Formula & Case & Theory & Remark & Result \\
\hline
T-phase (P42/nmc) ZrO$_2$ (100) film with 8 layers of metal ions and vacuum on both sides & planes indexed in a 3.6 Å × 3.6 Å × 5.2 Å cell, peroxide-type O adatom coverage of 1 per 37 Å² cell on each face & r2SCAN+rVV10 & the same calculation in HSE06 missed its lab check; it may have no barrier to the lower form; only metastable; the k-mesh can miss a band edge & depth of the bulk valence band maximum below the average of the two surface vacuum levels 6.95 eV \\
In dopant on the Al sublattice at the (21-30)-plane 180° domain wall in wurtzite AlN & IDB* model, kink interval 2½ cells, step mechanism: kink motion, charge: 0, wall area per defect: 82 Å² & HSE06 on r2SCAN+rVV10 geometries & not checked against measurements & energy barrier for the domain wall to step through the defect in the easier direction 0.963 eV; domain-wall step barrier through the defect, harder direction 0.975 eV; overall barrier to wall passage through the defect, lower-barrier direction 1.260 eV; maximum cumulative energy rise as the domain wall passes the defect, harder direction 1.269 eV; energy barrier for moving the defect-free domain wall over the same wall area 1.011 eV \\
gas-phase reaction HF + SiH3OSiOSiH3 → SiHF(OSiH3)2 & second reactant: a molecular model of a twofold Si, which is a silylene; surface modeled: silica & PBE0-D3(BJ)//ωB97X-D3(BJ) & not checked against measurements & enthalpy of reaction at 298 K -298.3 kJ mol⁻¹ \\
non-crystalline In-Zn oxide of metal composition In:Zn = 1:1 & O atom (bonded to 1 In and 3 Zn; 3.01 Å from the defect) at interstitial H (charge -1; as H on metal; nearest metals Zn at 1.7 Å, Zn at 1.8 Å, In at 2.2 Å, Zn at 3.3 Å and Zn at 3.3 Å) & LAK on r2SCAN geometries & such values missed their lab check; a learned potential made the glass; usually not the lowest form at this charge; includes a lasting rearrangement of the glass & ¹⁷O quadrupole coupling C_Q (eQV_zz/h) 1.42 MHz \\
P-doped silica glass (PSG, atomic P/Si = 1/8, Si$_{32}$P$_4$O$_{74}$ supercell) & one HCl molecule, at the bottleneck of one simulation cell, within a ring of 8 Si and 8 O, centered 2.17 Å from the nearest atom of the unperturbed glass, shortest contact H···O 2.29 Å & r2SCAN+rVV10 & the glass is a bond-switching model; for the intact gas, which may also react with the glass & hop length 5.2 Å; max. net displacement of a matrix atom in the diffusion jump 0.6 Å; energy barrier for that single jump from its higher-energy side at coarser settings 1.19 eV; single-jump E$_a$ from the more stable side (coarser settings) 1.48 eV \\
threefold-coordinated Si atom with one dangling bond and three Si neighbours, near the interface between Al$_2$O$_3$ and Si(001) & 0.9 Å into the Si from interface 1, the upper (001) face of Si against Al2O3, total charge 0, reaction: Si-H + H2O → Si-OH + H2 & r2SCAN+rVV10 & one path at one site in one model; a route with other bond changes is lower; not checked against measurements & energy of the transition state with respect to a lone neutral passivated site and a free H$_2$O molecule 1.47 eV \\
NH$_2$N* → NHN* + H* on Ni(111) & - & harmonic transition-state theory on RPBE//rev-vdW-DF2 & - & log10(k$_1$/s⁻¹), forward step, T = 200 °C 0.4; log10(k$_1$/s⁻¹), forward step, T = 300 °C 2.5; log10(k$_1$/s⁻¹), forward step, T = 400 °C 4.1; base-10 logarithm of the per-site reverse rate constant in s⁻¹ at 300 °C and unit coverages 2.9 \\
Ge in place of one Mo atom 4.6 Å below the Mo/Si-terminated tetragonal MoSi2(110) surface & - & rev-vdW-DF2 & this method missed its lab check on pure metals & reaction energy ΔE for host + Ge(s) → Ge-substituted host + Mo(s) 4.80 eV \\